First-principles data

tetragonal barium cyanamide was studied in HSEsol, where its calculated least direct gap equals 3.90 eV, its calculated band gap with spin-orbit coupling equals 3.75 eV, its density equals 4.67 g/cm³ and its energy above competing phases equals 5 meV/atom. Experiment gives BaCN2 (orthorhombic, Pn21a or Pnma) a density of 3.11 g/cm³ (single crystal, X-ray density, X-ray diffraction).
Within r2SCAN, In2NaSc3Se6 (Cmcm, no. 63) is found to have a bulk modulus of 45 GPa.